Relaxed structures from a DFT study of these cases:
- H2O adsorbed on a full inhibitor layer of butyl(dimethylamino)dimethylsilane (bound by SiMe2(nBu)(NMe2) + H* → SiC6H15* + C2H7N; 2.5 per nm²) on amorphous HfO2 with 6.7 OH per nm²
- the reaction C6H15OSi* + H2O → C6H16OSi + OH* at a full inhibitor layer of butyl(dimethylamino)dimethylsilane (bound by SiMe2(nBu)(NMe2) + H* → SiC6H15* + C2H7N; 2.5 per nm²) on amorphous HfO2 with 6.7 OH per nm²
- the reaction C6H15Si* + H2O → C6H16OSi + H* at a full inhibitor layer of butyl(dimethylamino)dimethylsilane (bound by SiMe2(nBu)(NMe2) + H* → SiC6H15* + C2H7N; 2.5 per nm²) on amorphous HfO2 with 6.7 OH per nm²

They can include metastable forms and reference structures, such as a clean host or a free molecule. Learned potentials proposed many of the starting structures, and made any amorphous part.

A slab (C18H58Hf28O64Si3), relaxed in r2SCAN+rVV10 with the first 49 atoms held:
171
Lattice="11.0452 0 0 -0.3012 10.8186 0 0 0 32.5" pbc="T T F"
H 3.936 6.808 6
O 4.147 7.473 6.655
H 0.503 1.544 7.021
H 2.618 3.776 7.005
O 1.034 0.885 7.479
O 1.971 3.436 7.627
H 6.892 8.544 7.691
O 1.544 9.102 7.869
O 9.528 8.735 8.066
Hf 3.057 7.979 8.209
H 4.377 10.627 8.22
O 2.018 6.307 8.3
O 4.565 9.685 8.312
O 6.901 8.257 8.61
Hf -0.088 9.996 8.559
O 10.165 4.413 8.75
Hf 2.333 1.742 8.914
O 4.261 1.958 8.916
Hf 1.026 4.792 8.981
H 6.879 6.044 8.958
O 9.872 0.572 9.287
O 6.962 5.309 9.578
O 7.571 2.533 9.751
Hf 8.725 8.243 9.782
O 1.72 0.124 9.932
Hf 5.617 9.168 10.042
O 1.548 3.061 10.13
Hf 8.717 4.309 10.109
O 3.958 7.954 10.117
Hf 5.618 2.347 10.356
O 9.403 6.454 10.389
O 10.53 9.066 10.431
O 5.564 0.263 10.567
Hf 8.797 1.012 10.78
O 7.66 9.826 10.836
O 0.983 5.385 10.872
O 5.046 4.194 10.951
O 6.887 7.56 10.973
O 9.74 2.813 11.216
Hf 6.206 5.764 11.69
O 1.466 8.172 11.661
Hf 0.733 10.249 11.7
Hf -0.152 6.857 11.828
Hf 0.517 3.438 11.92
O 7.726 4.499 11.956
O 4.279 2.079 12.061
O 6.846 1.814 12.203
Hf 3.387 7.977 12.179
O 5.192 9.052 12.168
O 9.977 0.178 12.256
O 1.002 1.5 12.354
O 4.176 6.129 12.364
Hf 5.173 0.306 12.638
O 10.288 5.045 12.613
O 2.775 10.182 12.571
Hf 4.046 3.941 12.828
O 9.422 8.111 12.792
Hf 7.39 8.681 12.751
O 2.068 4.04 13.152
O 6.774 6.886 13.453
O 6.707 10.456 13.49
Hf 7.472 3.172 13.592
O 5.798 4.333 13.636
O 0.445 9.909 13.732
O 0.42 6.871 13.916
Hf 10.775 1.071 13.988
O -0.048 3.158 14.229
O 8.853 1.759 14.261
O 3.066 8.093 14.265
O 4.458 0.036 14.537
Hf 10.229 5.158 14.601
Hf 10.138 8.615 14.739
O 3.849 2.747 14.754
O 8.282 4.718 14.845
Hf 2.228 10.122 14.773
O 7.964 8.779 14.86
O 6.515 1.898 15.001
H 4.756 8.118 14.993
Hf 7.889 0.174 15.143
O 1.56 1.214 15.066
Hf 1.88 3.336 15.093
H 5.745 4.912 15.07
O 3.21 5.173 15.223
Hf 7.415 6.732 15.445
Hf 1.918 6.805 15.366
O 9.621 10.545 15.39
O 9.49 6.853 15.583
O 5.443 8.095 15.698
Hf 4.818 1.451 15.938
O 0.767 5.041 15.857
O 1.012 8.626 15.866
O 5.859 5.354 15.982
H 4.955 7.713 16.445
O 6.133 10.799 16.637
H 5.84 9.875 16.705
O 3.356 0.031 16.769
H 8.288 2.315 16.836
Hf 4.17 4.836 17.016
O 2.693 3.294 17.096
O 3.208 6.801 17.095
O 5.302 3.005 17.335
H 6.251 3.179 17.379
O 7.302 7.221 17.363
H 0.315 0.121 17.496
H 8.049 4.653 17.499
H 9.272 1.177 17.794
C 8.639 2.068 17.847
H 10.253 3.502 17.777
H 0.819 1.754 17.876
H 2.205 3.23 17.924
H 3.051 7.227 17.944
H 10.085 8.688 17.929
C 0.903 0.717 18.2
Si 2.636 0.03 18.267
H 10.103 5.917 18.28
H 1.512 8.514 18.312
C 9.388 3.267 18.413
H 8.719 9.72 18.374
H 7.765 1.818 18.455
C 8.496 4.502 18.491
Si 8.163 7.334 18.739
C 9.285 8.828 18.664
C 9.218 5.782 18.918
C 2.161 9.123 18.942
H 5.3 10.799 18.862
O 4.086 5.089 18.983
H 3.976 1.95 19.138
H 3.139 8.653 19.076
H 0.428 0.633 19.183
H 7.655 4.297 19.169
H 9.794 3.03 19.403
H 1.083 4.592 19.399
C 3.747 0.935 19.482
H 9.762 9.04 19.625
C 5.064 0.204 19.791
H 1.787 3.047 19.934
H 9.592 5.683 19.945
H 1.71 9.184 19.936
H 6.364 8.438 19.989
H 7.841 0.064 20.063
H 6.205 6.684 20.063
C 6.921 7.507 20.119
C 1.676 4.107 20.182
H 6.165 1.984 20.255
H 4.548 10.055 20.26
H 3.175 1.056 20.413
Si 3.325 4.971 20.433
C 5.989 0.999 20.705
H 2.14 7.145 20.677
H 6.292 4.401 20.854
C 7.317 0.312 20.989
H 1.077 4.147 21.096
H 3.844 7.32 21.108
H 7.363 7.513 21.118
C 2.98 6.654 21.167
H 4.34 2.963 21.443
H 6.87 10.2 21.54
H 7.975 0.952 21.583
H 5.47 1.188 21.65
C 4.346 4.027 21.687
C 5.785 4.525 21.819
H 8.52 3.981 21.883
H 5.792 5.603 22.016
H 2.721 6.54 22.224
H 3.828 4.117 22.652
H 6.536 2.75 22.781
C 8.077 4.252 22.846
C 6.612 3.834 22.898
H 8.181 5.335 22.958
H 8.666 3.776 23.632
H 6.189 4.066 23.882

A slab (C18H58Hf28O64Si3), relaxed in r2SCAN+rVV10 with the first 49 atoms held:
171
Lattice="11.0452 0 0 -0.3012 10.8186 0 0 0 32.5" pbc="T T F"
H 3.936 6.808 6
O 4.147 7.473 6.655
H 0.503 1.544 7.021
H 2.618 3.776 7.005
O 1.034 0.885 7.479
O 1.971 3.436 7.627
H 6.892 8.544 7.691
O 1.544 9.102 7.869
O 9.528 8.735 8.066
Hf 3.057 7.979 8.209
H 4.377 10.627 8.22
O 2.018 6.307 8.3
O 4.565 9.685 8.312
O 6.901 8.257 8.61
Hf -0.088 9.996 8.559
O 10.165 4.413 8.75
Hf 2.333 1.742 8.914
O 4.261 1.958 8.916
Hf 1.026 4.792 8.981
H 6.879 6.044 8.958
O 9.872 0.572 9.287
O 6.962 5.309 9.578
O 7.571 2.533 9.751
Hf 8.725 8.243 9.782
O 1.72 0.124 9.932
Hf 5.617 9.168 10.042
O 1.548 3.061 10.13
Hf 8.717 4.309 10.109
O 3.958 7.954 10.117
Hf 5.618 2.347 10.356
O 9.403 6.454 10.389
O 10.53 9.066 10.431
O 5.564 0.263 10.567
Hf 8.797 1.012 10.78
O 7.66 9.826 10.836
O 0.983 5.385 10.872
O 5.046 4.194 10.951
O 6.887 7.56 10.973
O 9.74 2.813 11.216
Hf 6.206 5.764 11.69
O 1.466 8.172 11.661
Hf 0.733 10.249 11.7
Hf -0.152 6.857 11.828
Hf 0.517 3.438 11.92
O 7.726 4.499 11.956
O 4.279 2.079 12.061
O 6.846 1.814 12.203
Hf 3.387 7.977 12.179
O 5.192 9.052 12.168
O 9.976 0.178 12.257
O 1.001 1.499 12.354
O 4.176 6.129 12.363
Hf 5.174 0.306 12.638
O 10.288 5.044 12.612
O 2.775 10.182 12.57
Hf 4.045 3.942 12.828
O 9.42 8.111 12.793
Hf 7.389 8.679 12.753
O 2.068 4.032 13.149
O 6.772 6.885 13.457
O 6.707 10.455 13.493
Hf 7.476 3.17 13.592
O 5.801 4.33 13.631
O 0.446 9.91 13.732
O 0.419 6.872 13.912
Hf 10.776 1.07 13.988
O -0.049 3.158 14.229
O 8.855 1.758 14.263
O 3.068 8.098 14.263
O 4.457 0.038 14.536
Hf 10.23 5.158 14.599
Hf 10.139 8.615 14.739
O 3.854 2.753 14.766
O 8.284 4.718 14.845
Hf 2.228 10.122 14.772
O 7.962 8.776 14.868
O 6.518 1.898 15.003
H 5.755 4.908 15.042
H 4.778 8.13 15.002
Hf 7.891 0.173 15.147
O 1.562 1.214 15.068
Hf 1.88 3.336 15.093
O 3.209 5.176 15.196
Hf 1.919 6.806 15.357
O 9.623 10.543 15.391
Hf 7.419 6.73 15.453
O 9.494 6.853 15.584
O 5.448 8.094 15.721
Hf 4.824 1.447 15.941
O 0.77 5.043 15.853
O 1.011 8.626 15.862
O 5.863 5.347 15.959
H 4.938 7.701 16.448
O 6.127 10.789 16.632
H 5.828 9.865 16.685
O 3.364 0.026 16.772
H 8.177 2.211 16.893
Hf 4.177 4.833 16.985
O 2.686 3.306 17.096
O 3.217 6.803 17.069
O 5.293 2.996 17.346
H 6.239 3.163 17.44
O 7.308 7.165 17.388
H 0.346 0.121 17.527
H 10.216 3.425 17.615
H 7.988 4.553 17.55
H 9.288 1.091 17.734
H 0.851 1.75 17.926
C 8.644 1.968 17.858
H 2.196 3.262 17.925
H 3.064 7.209 17.929
H 10.055 8.653 17.982
H 10.101 5.833 18.139
C 0.935 0.71 18.237
Si 2.663 0.01 18.28
C 9.424 3.184 18.337
H 1.509 8.506 18.282
C 8.526 4.406 18.497
H 8.673 9.64 18.47
H 7.845 1.697 18.553
C 9.263 8.755 18.731
Si 8.183 7.226 18.76
O 4.122 5.143 18.939
C 9.275 5.695 18.851
C 2.16 9.096 18.928
H 5.353 10.724 18.887
H 3.129 8.61 19.065
H 0.465 0.612 19.22
H 4.061 1.884 19.163
H 9.93 2.962 19.283
H 7.758 4.196 19.255
C 3.805 0.874 19.502
H 1.186 4.488 19.503
H 9.747 8.951 19.692
C 5.098 0.102 19.811
H 9.735 5.606 19.843
H 1.7 9.146 19.919
H 2.002 2.977 19.98
H 6.303 8.1 20.104
C 1.842 4.025 20.25
H 6.372 6.342 20.168
C 6.982 7.248 20.191
H 4.551 9.938 20.23
H 7.529 10.581 20.24
H 6.307 1.791 20.344
H 3.238 1.005 20.435
Si 3.446 4.991 20.423
H 2.136 7.048 20.612
C 6.02 0.828 20.784
H 3.832 7.36 20.931
C 7.269 0.034 21.137
C 3.013 6.663 21.145
H 4.946 3.177 21.17
H 1.283 4.018 21.19
H 7.476 7.309 21.165
C 4.611 4.124 21.586
H 5.463 1.065 21.698
H 6.709 9.926 21.654
H 7.934 0.605 21.788
H 5.495 4.736 21.785
H 3.261 9.377 21.942
H 4.129 3.917 22.545
C 2.718 6.652 22.649
H 1.201 8.177 22.668
H 2.007 5.85 22.884
C 3.09 9.157 22.997
H 3.635 6.413 23.199
C 2.15 7.971 23.176
H 4.064 8.957 23.452
H 2.685 10.059 23.46
H 1.911 7.856 24.238

A slab (C18H56Hf28O63Si3), relaxed in r2SCAN+rVV10 with the first 49 atoms held:
168
Lattice="11.0452 0 0 -0.3012 10.8186 0 0 0 32.5" pbc="T T F"
H 3.936 6.808 6
O 4.147 7.473 6.655
H 0.503 1.544 7.021
H 2.618 3.776 7.005
O 1.034 0.885 7.479
O 1.971 3.436 7.627
H 6.892 8.544 7.691
O 1.544 9.102 7.869
O 9.528 8.735 8.066
Hf 3.057 7.979 8.209
H 4.377 10.627 8.22
O 2.018 6.307 8.3
O 4.565 9.685 8.312
O 6.901 8.257 8.61
Hf -0.088 9.996 8.559
O 10.165 4.413 8.75
Hf 2.333 1.742 8.914
O 4.261 1.958 8.916
Hf 1.026 4.792 8.981
H 6.879 6.044 8.958
O 9.872 0.572 9.287
O 6.962 5.309 9.578
O 7.571 2.533 9.751
Hf 8.725 8.243 9.782
O 1.72 0.124 9.932
Hf 5.617 9.168 10.042
O 1.548 3.061 10.13
Hf 8.717 4.309 10.109
O 3.958 7.954 10.117
Hf 5.618 2.347 10.356
O 9.403 6.454 10.389
O 10.53 9.066 10.431
O 5.564 0.263 10.567
Hf 8.797 1.012 10.78
O 7.66 9.826 10.836
O 0.983 5.385 10.872
O 5.046 4.194 10.951
O 6.887 7.56 10.973
O 9.74 2.813 11.216
Hf 6.206 5.764 11.69
O 1.466 8.172 11.661
Hf 0.733 10.249 11.7
Hf -0.152 6.857 11.828
Hf 0.517 3.438 11.92
O 7.726 4.499 11.956
O 4.279 2.079 12.061
O 6.846 1.814 12.203
Hf 3.387 7.977 12.179
O 5.192 9.052 12.168
O 9.975 0.177 12.257
O 1.001 1.497 12.352
O 4.178 6.129 12.356
Hf 5.155 0.301 12.641
O 10.286 5.042 12.604
O 2.782 10.195 12.566
Hf 4.043 3.945 12.824
O 9.412 8.106 12.803
Hf 7.378 8.69 12.751
O 2.066 4.045 13.147
O 6.761 6.89 13.47
O 6.704 10.464 13.485
Hf 7.466 3.159 13.587
O 5.801 4.336 13.632
O 0.449 9.91 13.732
O 0.408 6.864 13.914
Hf 10.777 1.07 13.988
O -0.048 3.156 14.212
O 3.008 8.112 14.241
O 8.852 1.758 14.273
O 4.463 0.048 14.55
Hf 10.26 5.147 14.591
O 3.845 2.745 14.717
Hf 10.151 8.617 14.743
O 8.301 4.715 14.844
Hf 2.242 10.106 14.768
O 7.925 8.759 14.86
O 6.514 1.888 15.003
H 5.703 5.015 15.011
Hf 7.879 0.17 15.144
O 1.552 1.22 15.069
Hf 1.887 3.335 15.088
O 3.218 5.185 15.2
Hf 7.494 6.686 15.39
Hf 1.931 6.817 15.356
O 9.605 10.533 15.382
O 9.526 6.844 15.609
O 0.779 5.017 15.846
Hf 4.798 1.488 15.937
O 5.824 5.492 15.906
O 0.991 8.636 15.866
O 6.455 0.018 16.674
O 3.35 0.081 16.778
H 8.279 2.399 16.864
Hf 4.183 4.924 17
H 5.949 9.957 17.017
O 2.756 3.32 17.075
O 3.047 6.752 17.141
O 7.138 7.42 17.206
O 5.337 3.092 17.26
H 6.289 3.245 17.286
H 7.933 4.757 17.437
H 0.299 0.229 17.475
H 10.172 3.706 17.804
H 9.283 1.347 17.886
H 0.8 1.858 17.879
C 8.615 2.212 17.893
H 2.279 3.229 17.907
H 9.905 8.873 17.906
H 2.953 7.257 17.954
C 0.884 0.816 18.188
H 9.929 6.123 18.212
Si 2.613 0.113 18.266
H 1.459 8.617 18.295
H 8.537 9.914 18.316
C 9.303 3.461 18.428
C 8.364 4.665 18.445
H 7.738 1.948 18.491
Si 7.953 7.511 18.62
C 9.077 9.008 18.609
C 9.036 5.982 18.836
H 5.566 0.032 18.919
C 2.117 9.208 18.936
O 4.171 5.14 18.978
H 3.092 8.726 19.048
H 3.982 2.028 19.116
H 7.514 4.457 19.11
H 0.405 0.722 19.168
H 1.154 4.684 19.281
H 9.693 3.279 19.435
C 3.721 1.027 19.482
H 9.518 9.194 19.593
C 5.013 0.275 19.834
H 1.795 3.14 19.894
H 9.394 5.926 19.873
H 6.007 6.766 19.915
H 6.075 8.527 19.851
H 1.675 9.256 19.934
C 6.679 7.625 19.976
H 7.786 0.097 20.124
C 1.701 4.21 20.104
H 6.149 2.032 20.311
H 4.464 10.135 20.305
H 3.137 1.188 20.398
Si 3.356 5.054 20.398
H 2.133 7.21 20.632
C 5.944 1.052 20.759
C 7.252 0.33 21.048
H 1.066 4.293 20.991
H 7.118 7.65 20.977
H 6.294 4.721 21.089
C 2.987 6.74 21.118
H 3.836 7.424 21.054
H 4.417 3.071 21.402
H 6.775 10.207 21.571
H 7.914 0.939 21.669
H 5.423 1.252 21.701
C 4.319 4.117 21.698
C 5.697 4.707 22.008
H 2.736 6.623 22.177
H 5.589 5.757 22.308
H 3.693 4.119 22.599
H 6.669 2.941 22.767
C 6.486 3.97 23.092
H 7.47 4.441 23.187
H 4.863 3.403 24.425
C 5.8 3.961 24.452
H 5.571 4.978 24.78
H 6.434 3.5 25.211

A molecule (C6H16OSi), relaxed in r2SCAN+rVV10:
24
C6H16OSi
O -0.33 1.68 -1.337
Si 0.2 1.431 0.216
C -1.254 1.198 1.367
H -1.867 2.101 1.42
H -1.896 0.379 1.036
H -0.921 0.971 2.383
C 1.212 2.897 0.781
H 0.632 3.822 0.742
H 2.093 3.032 0.149
H 1.555 2.77 1.81
C -0.97 -3.032 -1.146
C -0.291 -1.669 -1.128
C 0.541 -1.451 0.131
C 1.269 -0.102 0.166
H -1.558 -3.177 -2.053
H -1.642 -3.145 -0.292
H -0.234 -3.838 -1.093
H -1.041 -0.877 -1.218
H 0.355 -1.561 -2.006
H 1.269 -2.265 0.215
H -0.11 -1.542 1.008
H 1.921 -0.061 1.047
H 1.937 -0.016 -0.699
H -0.871 2.454 -1.498

A slab (C18H58Hf28O64Si3), relaxed in r2SCAN+rVV10 with the first 49 atoms held:
171
Lattice="11.0452 0 0 -0.3012 10.8186 0 0 0 32.5" pbc="T T F"
H 3.936 6.808 6
O 4.147 7.473 6.655
H 0.503 1.544 7.021
H 2.618 3.776 7.005
O 1.034 0.885 7.479
O 1.971 3.436 7.627
H 6.892 8.544 7.691
O 1.544 9.102 7.869
O 9.528 8.735 8.066
Hf 3.057 7.979 8.209
H 4.377 10.627 8.22
O 2.018 6.307 8.3
O 4.565 9.685 8.312
O 6.901 8.257 8.61
Hf -0.088 9.996 8.559
O 10.165 4.413 8.75
Hf 2.333 1.742 8.914
O 4.261 1.958 8.916
Hf 1.026 4.792 8.981
H 6.879 6.044 8.958
O 9.872 0.572 9.287
O 6.962 5.309 9.578
O 7.571 2.533 9.751
Hf 8.725 8.243 9.782
O 1.72 0.124 9.932
Hf 5.617 9.168 10.042
O 1.548 3.061 10.13
Hf 8.717 4.309 10.109
O 3.958 7.954 10.117
Hf 5.618 2.347 10.356
O 9.403 6.454 10.389
O 10.53 9.066 10.431
O 5.564 0.263 10.567
Hf 8.797 1.012 10.78
O 7.66 9.826 10.836
O 0.983 5.385 10.872
O 5.046 4.194 10.951
O 6.887 7.56 10.973
O 9.74 2.813 11.216
Hf 6.206 5.764 11.69
O 1.466 8.172 11.661
Hf 0.733 10.249 11.7
Hf -0.152 6.857 11.828
Hf 0.517 3.438 11.92
O 7.726 4.499 11.956
O 4.279 2.079 12.061
O 6.846 1.814 12.203
Hf 3.387 7.977 12.179
O 5.192 9.052 12.168
O 9.977 0.179 12.254
O 1.008 1.497 12.355
O 4.176 6.141 12.356
O 10.279 5.044 12.6
O 2.785 10.189 12.578
Hf 5.143 0.307 12.652
Hf 4.036 3.946 12.802
O 9.41 8.115 12.821
Hf 7.375 8.691 12.758
O 2.056 4.098 13.15
O 6.79 6.879 13.46
O 6.694 10.462 13.505
Hf 7.425 3.175 13.589
O 5.785 4.377 13.607
O 0.444 9.906 13.735
O 0.417 6.847 13.918
Hf 10.761 1.067 13.983
O -0.047 3.146 14.188
O 8.832 1.776 14.277
O 3.015 8.099 14.258
O 4.444 0.107 14.564
O 3.834 2.746 14.587
Hf 10.269 5.137 14.586
O 8.291 4.733 14.849
Hf 10.149 8.623 14.755
Hf 2.247 10.106 14.773
O 7.89 8.73 14.908
O 6.479 1.932 15.011
H 5.538 5.258 15.04
O 1.543 1.203 15.071
Hf 1.899 3.319 15.063
Hf 7.836 0.216 15.158
O 3.22 5.153 15.321
Hf 7.511 6.67 15.375
Hf 1.933 6.804 15.37
O 9.568 10.536 15.364
O 9.549 6.837 15.607
O 0.779 4.968 15.848
O 5.737 5.698 15.913
O 0.985 8.628 15.869
Hf 4.715 1.59 15.952
O 6.398 0.09 16.683
O 3.376 0.043 16.787
H 8.4 2.368 16.784
O 2.974 3.013 16.925
H 6.378 3.431 17.011
H 5.816 10.043 17.001
Hf 4.124 4.948 17.145
O 5.451 3.238 17.189
O 2.884 6.724 17.226
H 8.268 4.723 17.371
O 7.384 7.242 17.374
H 0.416 0.348 17.491
H 10.322 8.832 17.601
H 9.249 1.209 17.837
C 8.669 2.138 17.823
H 2.624 2.914 17.819
H 10.388 3.444 17.824
H 6.212 6.661 18.015
H 2.771 7.263 18.012
H 0.946 1.9 18.117
H 10.379 5.897 18.088
H 8.937 9.809 18.12
Si 2.711 0.083 18.302
C 0.995 0.824 18.286
H 7.743 1.966 18.375
C 9.467 3.297 18.4
C 8.679 4.602 18.381
O 5.367 6.212 18.413
H 1.512 8.613 18.429
C 9.548 8.934 18.365
Si 8.488 7.424 18.59
C 9.5 5.846 18.742
H 5.408 10.806 18.929
O 3.393 4.536 19.001
H 7.807 4.509 19.044
H 3.206 8.688 19.033
C 2.236 9.191 19.007
H 4.126 1.999 19.116
H 0.489 0.625 19.235
H 5.482 5.999 19.342
H 10.065 9.157 19.304
H 9.778 3.059 19.422
C 3.867 0.996 19.478
C 5.162 0.253 19.839
H 9.878 5.762 19.769
H 6.691 8.368 20.044
H 1.88 9.246 20.039
H 7.944 0.15 20.097
H 0.512 4.052 20.113
H 6.257 2.048 20.234
C 7.517 7.663 20.176
H 1.67 6.826 20.318
H 4.625 10.128 20.346
H 3.29 1.171 20.397
Si 2.86 4.659 20.531
H 1.422 2.611 20.564
H 5.926 4.289 20.58
H 7.11 6.723 20.553
C 6.087 1.081 20.723
C 1.292 3.674 20.776
H 3.323 7.101 20.866
C 7.42 0.412 21.02
C 2.461 6.436 20.962
H 8.166 8.06 20.961
H 8.316 4.095 21.364
H 8.075 1.068 21.599
C 5.558 4.594 21.571
H 5.54 5.693 21.58
H 6.98 10.31 21.591
H 5.571 1.304 21.662
H 4.171 2.959 21.745
H 0.928 3.768 21.803
C 4.143 4.053 21.766
H 2.108 6.504 21.995
C 7.998 4.498 22.33
H 8.127 5.582 22.295
C 6.553 4.115 22.628
H 6.476 3.027 22.71
H 3.783 4.323 22.768
H 8.678 4.109 23.09
H 6.252 4.515 23.603

A slab (C18H58Hf28O64Si3), relaxed in r2SCAN+rVV10 with the first 49 atoms held:
171
Lattice="11.0452 0 0 -0.3012 10.8186 0 0 0 32.5" pbc="T T F"
H 3.936 6.808 6
O 4.147 7.473 6.655
H 0.503 1.544 7.021
H 2.618 3.776 7.005
O 1.034 0.885 7.479
O 1.971 3.436 7.627
H 6.892 8.544 7.691
O 1.544 9.102 7.869
O 9.528 8.735 8.066
Hf 3.057 7.979 8.209
H 4.377 10.627 8.22
O 2.018 6.307 8.3
O 4.565 9.685 8.312
O 6.901 8.257 8.61
Hf -0.088 9.996 8.559
O 10.165 4.413 8.75
Hf 2.333 1.742 8.914
O 4.261 1.958 8.916
Hf 1.026 4.792 8.981
H 6.879 6.044 8.958
O 9.872 0.572 9.287
O 6.962 5.309 9.578
O 7.571 2.533 9.751
Hf 8.725 8.243 9.782
O 1.72 0.124 9.932
Hf 5.617 9.168 10.042
O 1.548 3.061 10.13
Hf 8.717 4.309 10.109
O 3.958 7.954 10.117
Hf 5.618 2.347 10.356
O 9.403 6.454 10.389
O 10.53 9.066 10.431
O 5.564 0.263 10.567
Hf 8.797 1.012 10.78
O 7.66 9.826 10.836
O 0.983 5.385 10.872
O 5.046 4.194 10.951
O 6.887 7.56 10.973
O 9.74 2.813 11.216
Hf 6.206 5.764 11.69
O 1.466 8.172 11.661
Hf 0.733 10.249 11.7
Hf -0.152 6.857 11.828
Hf 0.517 3.438 11.92
O 7.726 4.499 11.956
O 4.279 2.079 12.061
O 6.846 1.814 12.203
Hf 3.387 7.977 12.179
O 5.192 9.052 12.168
O 9.978 0.18 12.253
O 1.008 1.497 12.356
O 4.176 6.141 12.356
O 10.278 5.044 12.599
O 2.784 10.189 12.577
Hf 5.142 0.307 12.652
Hf 4.036 3.946 12.802
O 9.409 8.116 12.821
Hf 7.374 8.689 12.759
O 2.056 4.1 13.149
O 6.792 6.878 13.46
O 6.694 10.462 13.506
Hf 7.425 3.175 13.59
O 5.785 4.377 13.607
O 0.444 9.906 13.734
O 0.418 6.846 13.917
Hf 10.76 1.066 13.983
O -0.047 3.145 14.187
O 8.832 1.774 14.275
O 3.016 8.101 14.258
O 4.441 0.11 14.562
O 3.832 2.747 14.586
Hf 10.269 5.137 14.586
Hf 10.149 8.623 14.755
Hf 2.246 10.108 14.773
O 8.291 4.733 14.852
O 7.887 8.729 14.911
O 6.48 1.934 15.012
H 5.534 5.264 15.041
O 1.542 1.202 15.071
Hf 1.899 3.319 15.062
Hf 7.835 0.215 15.159
O 3.219 5.154 15.321
Hf 7.513 6.667 15.379
Hf 1.933 6.806 15.367
O 9.568 10.534 15.364
O 9.551 6.836 15.605
O 0.778 4.967 15.847
O 5.735 5.702 15.914
O 0.986 8.63 15.867
Hf 4.715 1.592 15.951
O 6.385 0.081 16.673
O 3.383 0.046 16.79
H 8.363 2.335 16.764
O 2.969 3.015 16.924
H 6.371 3.437 17.019
H 5.783 10.032 16.968
Hf 4.118 4.952 17.148
O 5.443 3.241 17.19
O 2.881 6.731 17.222
H 8.22 4.678 17.397
O 7.402 7.218 17.386
H 0.432 0.304 17.49
H 10.353 8.78 17.606
H 9.216 1.16 17.8
C 8.637 2.089 17.798
H 2.611 2.91 17.815
H 10.359 3.387 17.799
H 10.372 5.822 18.042
H 6.218 6.658 18.021
H 2.766 7.269 18.009
H 0.934 1.872 18.1
H 8.974 9.758 18.139
Si 2.727 0.087 18.309
C 0.999 0.799 18.283
H 7.713 1.915 18.354
C 9.443 3.239 18.383
C 8.665 4.55 18.392
O 5.365 6.215 18.408
H 1.546 8.615 18.449
C 9.584 8.88 18.376
Si 8.517 7.375 18.596
C 9.513 5.785 18.723
H 5.733 0.039 18.918
O 3.37 4.555 18.996
H 3.246 8.694 19.038
C 2.273 9.195 19.021
H 4.118 2.027 19.119
H 7.816 4.464 19.086
H 0.491 0.605 19.232
H 10.108 9.097 19.312
H 9.76 2.985 19.399
H 5.44 6.051 19.352
C 3.877 1.019 19.478
H 9.922 5.697 19.738
C 5.184 0.295 19.83
H 0.521 3.765 20.018
H 7.951 0.166 20.095
H 1.379 6.673 20.135
H 6.735 8.29 20.096
H 1.921 9.248 20.054
H 6.287 2.091 20.224
C 7.573 7.596 20.202
H 4.663 10.165 20.335
H 3.309 1.181 20.404
Si 2.763 4.645 20.501
H 1.552 2.447 20.57
H 7.189 6.648 20.583
C 6.106 1.126 20.715
C 1.308 3.498 20.725
H 5.913 4.711 20.791
C 2.132 6.369 20.866
H 2.922 7.122 20.856
C 7.427 0.433 21.017
H 8.235 7.999 20.973
H 5.081 6.125 21.455
H 8.092 1.068 21.606
H 6.964 10.329 21.58
H 5.59 1.359 21.653
H 0.893 3.6 21.732
C 5.345 5.078 21.66
H 4.307 3.178 21.767
C 4.069 4.245 21.793
H 1.663 6.399 21.854
H 7.443 3.339 22.312
H 7.071 5.791 22.733
H 3.613 4.432 22.775
C 6.266 5.064 22.882
C 6.871 3.698 23.172
H 6.101 2.956 23.389
H 5.696 5.41 23.751
H 7.545 3.737 24.029
